Simulation summary

According to r2SCAN meta-GGA, VCoAs (F-43m, No. 216) has a colour CIELAB (L*) of 75, a colour CIELAB (a*) of -1, a colour CIELAB (b*) of -3 and a colour CIELAB (C*) of 4.
According to r2SCAN meta-GGA, Ba2Au6SiBi (R-3m, No. 166) has a colour CIELAB (L*) of 80, a colour CIELAB (a*) of 0.00, a colour CIELAB (b*) of 2 and a colour CIELAB (C*) of 2.
At the r2SCAN meta-GGA level, Sr2CuGa7 (P-4m2, No. 115) shows a colour CIELAB (L*) of 81, a colour CIELAB (a*) of -3, a colour CIELAB (b*) of 2 and a colour CIELAB (C*) of 3.
At the r2SCAN meta-GGA level, AgZnAl2 (P2/m) shows a colour CIELAB (L*) of 89, a colour CIELAB (a*) of 4, a colour CIELAB (b*) of 0.00 and a colour CIELAB (C*) of 4.